We ran a calculation of effective masses (r²SCAN on HSE06's structure, without spin-orbit coupling) on zinc blende Ge₀.₅Si₀.₅ and found that its density-of-states mass of the electrons is 1.20 mₑ, its density-of-states mass of the holes is 0.95 mₑ, its mean hole mass is 0.26 mₑ, its electrons' least distance to the next band, among the states near their edge is 0.30 eV, its electron mass in the lightest direction is 0.29 mₑ and its electron mass in the heaviest direction is 0.29 mₑ.

We ran r²SCAN+rVV10 on the (101̄4) face of rhombohedral Co₄Ni₃ [R3̄m, rhombohedral] and found that its surface energy is 2.8 J/m².

When triclinic Cu₄W₅O₁₇ [P1̄, triclinic] is calculated with HSE06, the net magnetic moment is 0.0 μB per atom.

We ran r²SCAN+U on monoclinic Cd₂Mn₃O₈ [C2/m, monoclinic] (remark: without scattering by spins) and found that its lattice thermal conductivity along a at 300 K by the Boltzmann equation in r2SCAN+U is 9.05 W/(m K), its lattice thermal conductivity along b at 300 K by the Boltzmann equation in r2SCAN+U is 10.29 W/(m K), its lattice thermal conductivity along c at 300 K by the Boltzmann equation in r2SCAN+U is 12.51 W/(m K), its lattice thermal conductivity in its best direction at 300 K by the Boltzmann equation in r2SCAN+U is 12.55 W/(m K) and its mean lattice thermal conductivity with one isotope of each element at 300 K by the Boltzmann equation in r2SCAN+U is 10.49 W/(m K).

We ran BSE on r²SCAN on 3R-silver indium oxide and found that its linear dichroism of the O K edge is 1.205 Mb and its depth of the O K edge's first peak under the conduction band by the Bethe-Salpeter equation is -1.8 eV.

When cubic Sr₃Ni₄In₄ [I4̄3m, cubic] is calculated with r2SCAN, the shear modulus is 30 GPa and the Young's modulus is 77 GPa.

When tetragonal ordered Mg₀.₅Hg₀.₅Se [I4̄2d, tetragonal] is calculated with an optimally tuned hybrid with spin-orbit coupling, the theoretical band gap is 2.0 eV.

When Sc12Ni5Al [Immm] is calculated with r2SCAN, the bulk modulus is 80 GPa.

We ran r²SCAN+rVV10 on monoclinic TlNb₁₂Te₁₆ [Cm, monoclinic] and found that its volume is 25 Å³ per atom.

We ran r2SCAN on the (3 1 0) face of orthorhombic Ag₂ZnIn₂S₅ [C222₁, orthorhombic] and found that its surface energy is 0.5 J/m².

When ilmenite-type zinc metastannate is calculated with Boltzmann equation in r²SCAN, the share of the lattice thermal conductivity that is tunnelling between modes at 300 K by the Boltzmann equation in r2SCAN is 4.72 %, the ratio of the lattice thermal conductivity in r2SCAN with dispersion forces at 300 K in the best direction to that in the worst is 1.28, the lattice thermal conductivity in r2SCAN with dispersion forces at 300 K in the worst direction is 5.94 W/(m K), the mean width of the phonons, as a share of their frequency, in r2SCAN with dispersion forces at 300 K is 2.28 % and the mean lattice thermal conductivity in r2SCAN (with dispersion forces for layers and chains) at 300 K is 7.06 W/(m K).

When rhombohedral In₂S (indium(I) sulfide) [R3̄m, rhombohedral] is calculated with HSEsol, the volume is 24 Å³ per atom.